First-principles data

glassy Si–Te (39 at.% Si and 61 at.% Te)
functional: r2SCAN+rVV10
remark: a learned potential made the glass; this method failed its lab check; its conductivities tend to be low
Allen-Feldman thermal conductivity (100 K): 0.115 W/(m K)
Allen-Feldman thermal conductivity (150 K): 0.123 W/(m K)
Allen-Feldman thermal conductivity (200 K): 0.128 W/(m K)
Allen-Feldman thermal conductivity (250 K): 0.130 W/(m K)
Allen-Feldman thermal conductivity (400 K): 0.134 W/(m K)
Allen-Feldman thermal conductivity (500 K): 0.135 W/(m K)

glassy SiCNH (atomic ratio Si:C:N:H = 24:31:28:17, mass density 2.138 g cm⁻³)
functional: r2SCAN+rVV10
remark: a learned potential made the glass; this method failed its lab check; its conductivities tend to be low
Allen-Feldman thermal conductivity (100 K): 0.355 W/(m K)
Allen-Feldman thermal conductivity (150 K): 0.554 W/(m K)
Allen-Feldman thermal conductivity (200 K): 0.704 W/(m K)
Allen-Feldman thermal conductivity (250 K): 0.812 W/(m K)
Allen-Feldman thermal conductivity (400 K): 0.991 W/(m K)
Allen-Feldman thermal conductivity (500 K): 1.05 W/(m K)

glassy Lu0.48Zr0.45Ta0.07Ox
functional: r2SCAN+rVV10
remark: a learned potential made the glass; this method failed its lab check; its conductivities tend to be low
Allen-Feldman thermal conductivity (600 K): 0.905 W/(m K)

glassy SiCaOx (Si:Ca = 89:11)
functional: r2SCAN+rVV10
remark: a learned potential made the glass; this method failed its lab check; its conductivities tend to be low
Allen-Feldman thermal conductivity (600 K): 1.11 W/(m K)

glassy Si-Y-O-N (cation ratio Si:Y = 70:30, N/(N+O) = 0.31)
functional: r2SCAN+rVV10
remark: a learned potential made the glass; this method failed its lab check; its conductivities tend to be low
Allen-Feldman thermal conductivity (100 K): 0.401 W/(m K)
Allen-Feldman thermal conductivity (150 K): 0.565 W/(m K)
Allen-Feldman thermal conductivity (200 K): 0.682 W/(m K)
Allen-Feldman thermal conductivity (250 K): 0.767 W/(m K)
Allen-Feldman thermal conductivity (400 K): 0.919 W/(m K)
Allen-Feldman thermal conductivity (500 K): 0.973 W/(m K)

glassy Si0.45Al0.23Zn0.21Ba0.11Ox
functional: r2SCAN+rVV10
remark: a learned potential made the glass; this method failed its lab check; its conductivities tend to be low
Allen-Feldman thermal conductivity (600 K): 0.829 W/(m K)

glassy Hf-Ba-O-N (cation ratio Hf:Ba = 88:12, N/(N+O) = 0.41)
functional: r2SCAN+rVV10
remark: a learned potential made the glass; this method failed its lab check; its conductivities tend to be low
Allen-Feldman thermal conductivity (600 K): 0.824 W/(m K)

glassy Al-Si-O-N (cation ratio Al:Si = 55:45, N/(N+O) = 0.06)
functional: r2SCAN+rVV10
remark: a learned potential made the glass; this method failed its lab check; its conductivities tend to be low
Allen-Feldman thermal conductivity (100 K): 0.478 W/(m K)
Allen-Feldman thermal conductivity (150 K): 0.709 W/(m K)
Allen-Feldman thermal conductivity (200 K): 0.879 W/(m K)
Allen-Feldman thermal conductivity (250 K): 1.00 W/(m K)
Allen-Feldman thermal conductivity (400 K): 1.22 W/(m K)
Allen-Feldman thermal conductivity (500 K): 1.29 W/(m K)

glassy Si-Ca-O-N (cation ratio Si:Ca = 95:5, N/(N+O) = 0.52)
functional: r2SCAN+rVV10
remark: a learned potential made the glass; this method failed its lab check; its conductivities tend to be low
Allen-Feldman thermal conductivity (600 K): 1.45 W/(m K)

glassy SiLaOx (Si:La = 94:6)
functional: r2SCAN+rVV10
remark: a learned potential made the glass; the cells have voids; this method failed its lab check; its conductivities tend to be low
Allen-Feldman thermal conductivity (100 K): 0.423 W/(m K)
Allen-Feldman thermal conductivity (150 K): 0.586 W/(m K)
Allen-Feldman thermal conductivity (200 K): 0.701 W/(m K)
Allen-Feldman thermal conductivity (250 K): 0.785 W/(m K)
Allen-Feldman thermal conductivity (400 K): 0.936 W/(m K)
Allen-Feldman thermal conductivity (500 K): 0.991 W/(m K)

glassy Si0.58Al0.24Sr0.11B0.07Ox
functional: r2SCAN+rVV10
remark: a learned potential made the glass; this method failed its lab check; its conductivities tend to be low
Allen-Feldman thermal conductivity (600 K): 0.987 W/(m K)

amorphous N40Si35H25 at 2.062 g/cm³
functional: r2SCAN+rVV10
remark: a learned potential made the glass; this method failed its lab check; its conductivities tend to be low
Allen-Feldman thermal conductivity (600 K): 0.907 W/(m K)

amorphous Si50Mg27Y23 oxide
functional: r2SCAN+rVV10
remark: a learned potential made the glass; this method failed its lab check; its conductivities tend to be low
Allen-Feldman thermal conductivity (100 K): 0.436 W/(m K)
Allen-Feldman thermal conductivity (150 K): 0.611 W/(m K)
Allen-Feldman thermal conductivity (200 K): 0.730 W/(m K)
Allen-Feldman thermal conductivity (250 K): 0.813 W/(m K)
Allen-Feldman thermal conductivity (400 K): 0.951 W/(m K)
Allen-Feldman thermal conductivity (500 K): 0.998 W/(m K)

a-Sn$_{25.2}$In$_{8}$Ga$_{1.7}$O$_{65}$
functional: r2SCAN+rVV10
remark: a learned potential made the glass; this method failed its lab check; its conductivities tend to be low
Allen-Feldman thermal conductivity (600 K): 0.902 W/(m K)

glassy Hf-Sc-O-N (cation ratio Hf:Sc = 91:9, N/(N+O) = 0.07)
functional: r2SCAN+rVV10
remark: a learned potential made the glass; this method failed its lab check; its conductivities tend to be low
Allen-Feldman thermal conductivity (100 K): 0.400 W/(m K)
Allen-Feldman thermal conductivity (150 K): 0.557 W/(m K)
Allen-Feldman thermal conductivity (200 K): 0.678 W/(m K)
Allen-Feldman thermal conductivity (250 K): 0.767 W/(m K)
Allen-Feldman thermal conductivity (400 K): 0.912 W/(m K)
Allen-Feldman thermal conductivity (500 K): 0.956 W/(m K)

glassy Hf0.39Zr0.36La0.25Ox
functional: r2SCAN+rVV10
remark: a learned potential made the glass; this method failed its lab check; its conductivities tend to be low
Allen-Feldman thermal conductivity (100 K): 0.425 W/(m K)
Allen-Feldman thermal conductivity (150 K): 0.588 W/(m K)
Allen-Feldman thermal conductivity (200 K): 0.706 W/(m K)
Allen-Feldman thermal conductivity (250 K): 0.789 W/(m K)
Allen-Feldman thermal conductivity (400 K): 0.916 W/(m K)
Allen-Feldman thermal conductivity (500 K): 0.953 W/(m K)

glassy Hf0.54Sc0.25La0.21Ox
functional: r2SCAN+rVV10
remark: a learned potential made the glass; this method failed its lab check; its conductivities tend to be low
Allen-Feldman thermal conductivity (600 K): 0.948 W/(m K)

glassy AlSrOx (Al:Sr = 79:21)
functional: r2SCAN+rVV10
remark: a learned potential made the glass; this method failed its lab check; its conductivities tend to be low
Allen-Feldman thermal conductivity (100 K): 0.450 W/(m K)
Allen-Feldman thermal conductivity (150 K): 0.664 W/(m K)
Allen-Feldman thermal conductivity (200 K): 0.821 W/(m K)
Allen-Feldman thermal conductivity (250 K): 0.935 W/(m K)
Allen-Feldman thermal conductivity (400 K): 1.13 W/(m K)
Allen-Feldman thermal conductivity (500 K): 1.19 W/(m K)

amorphous Ge47Se53
functional: r2SCAN+rVV10
remark: a learned potential made the glass; this method failed its lab check; its conductivities tend to be low
Allen-Feldman thermal conductivity (600 K): 0.199 W/(m K)

glassy Sn0.66Hf0.18In0.16Ox
functional: r2SCAN+rVV10
remark: a learned potential made the glass; this method failed its lab check; its conductivities tend to be low
Allen-Feldman thermal conductivity (100 K): 0.423 W/(m K)
Allen-Feldman thermal conductivity (150 K): 0.575 W/(m K)
Allen-Feldman thermal conductivity (200 K): 0.685 W/(m K)
Allen-Feldman thermal conductivity (250 K): 0.763 W/(m K)
Allen-Feldman thermal conductivity (400 K): 0.887 W/(m K)
Allen-Feldman thermal conductivity (500 K): 0.924 W/(m K)

glassy tin gallium indium oxide (Sn0.75Ga0.16In0.09O1.875)
functional: r2SCAN+rVV10
remark: a learned potential made the glass; this method failed its lab check; its conductivities tend to be low
Allen-Feldman thermal conductivity (600 K): 0.893 W/(m K)

glassy tin indium gallium oxide (Sn0.63In0.29Ga0.08O1.815)
functional: r2SCAN+rVV10
remark: a learned potential made the glass; this method failed its lab check; its conductivities tend to be low
Allen-Feldman thermal conductivity (100 K): 0.444 W/(m K)
Allen-Feldman thermal conductivity (150 K): 0.592 W/(m K)
Allen-Feldman thermal conductivity (200 K): 0.697 W/(m K)
Allen-Feldman thermal conductivity (250 K): 0.770 W/(m K)
Allen-Feldman thermal conductivity (400 K): 0.885 W/(m K)
Allen-Feldman thermal conductivity (500 K): 0.919 W/(m K)

glassy As–Se (13 at.% As and 87 at.% Se)
functional: r2SCAN+rVV10
remark: a learned potential made the glass; this method failed its lab check; its conductivities tend to be low
Allen-Feldman thermal conductivity (600 K): 0.140 W/(m K)

glassy Zr-Hf-La-O-N (cation ratio Zr:Hf:La = 50:30:20, N/(N+O) = 0.15)
functional: r2SCAN+rVV10
remark: a learned potential made the glass; this method failed its lab check; its conductivities tend to be low
Allen-Feldman thermal conductivity (600 K): 0.958 W/(m K)

glassy Sn0.44In0.21Ga0.18Al0.17Ox
functional: r2SCAN+rVV10
remark: a learned potential made the glass; this method failed its lab check; its conductivities tend to be low
Allen-Feldman thermal conductivity (100 K): 0.418 W/(m K)
Allen-Feldman thermal conductivity (150 K): 0.564 W/(m K)
Allen-Feldman thermal conductivity (200 K): 0.666 W/(m K)
Allen-Feldman thermal conductivity (250 K): 0.739 W/(m K)
Allen-Feldman thermal conductivity (400 K): 0.855 W/(m K)
Allen-Feldman thermal conductivity (500 K): 0.891 W/(m K)

glassy As–Se–S (18 at.% As, 43 at.% Se and 39 at.% S)
functional: r2SCAN+rVV10
remark: a learned potential made the glass; this method failed its lab check; its conductivities tend to be low
Allen-Feldman thermal conductivity (600 K): 0.138 W/(m K)

glassy La0.53Zr0.4Te0.07Ox
functional: r2SCAN+rVV10
remark: a learned potential made the glass; this method failed its lab check; its conductivities tend to be low
Allen-Feldman thermal conductivity (600 K): 0.840 W/(m K)

glassy Si-Al-O-N (cation ratio Si:Al = 66:34, N/(N+O) = 0.45)
functional: r2SCAN+rVV10
remark: a learned potential made the glass; this method failed its lab check; its conductivities tend to be low
Allen-Feldman thermal conductivity (100 K): 0.493 W/(m K)
Allen-Feldman thermal conductivity (150 K): 0.771 W/(m K)
Allen-Feldman thermal conductivity (200 K): 0.982 W/(m K)
Allen-Feldman thermal conductivity (250 K): 1.14 W/(m K)
Allen-Feldman thermal conductivity (400 K): 1.41 W/(m K)
Allen-Feldman thermal conductivity (500 K): 1.51 W/(m K)

glassy TaHfAlOx (Ta:Hf:Al = 80:14:6)
functional: r2SCAN+rVV10
remark: a learned potential made the glass; this method failed its lab check; its conductivities tend to be low
Allen-Feldman thermal conductivity (100 K): 0.348 W/(m K)
Allen-Feldman thermal conductivity (150 K): 0.463 W/(m K)
Allen-Feldman thermal conductivity (200 K): 0.547 W/(m K)
Allen-Feldman thermal conductivity (250 K): 0.610 W/(m K)
Allen-Feldman thermal conductivity (400 K): 0.722 W/(m K)
Allen-Feldman thermal conductivity (500 K): 0.760 W/(m K)

glassy Nb0.45Ta0.33Hf0.22Ox
functional: r2SCAN+rVV10
remark: a learned potential made the glass; this method failed its lab check; its conductivities tend to be low
Allen-Feldman thermal conductivity (100 K): 0.341 W/(m K)
Allen-Feldman thermal conductivity (150 K): 0.458 W/(m K)
Allen-Feldman thermal conductivity (200 K): 0.544 W/(m K)
Allen-Feldman thermal conductivity (250 K): 0.608 W/(m K)
Allen-Feldman thermal conductivity (400 K): 0.719 W/(m K)
Allen-Feldman thermal conductivity (500 K): 0.756 W/(m K)

glassy Al0.62Si0.38Ox
functional: r2SCAN+rVV10
remark: a learned potential made the glass; this method failed its lab check; its conductivities tend to be low
Allen-Feldman thermal conductivity (100 K): 0.478 W/(m K)
Allen-Feldman thermal conductivity (150 K): 0.715 W/(m K)
Allen-Feldman thermal conductivity (200 K): 0.890 W/(m K)
Allen-Feldman thermal conductivity (250 K): 1.02 W/(m K)
Allen-Feldman thermal conductivity (400 K): 1.24 W/(m K)
Allen-Feldman thermal conductivity (500 K): 1.31 W/(m K)

amorphous Hf66Zr34 oxide
functional: r2SCAN+rVV10
remark: a learned potential made the glass; this method failed its lab check; its conductivities tend to be low
Allen-Feldman thermal conductivity (600 K): 1.03 W/(m K)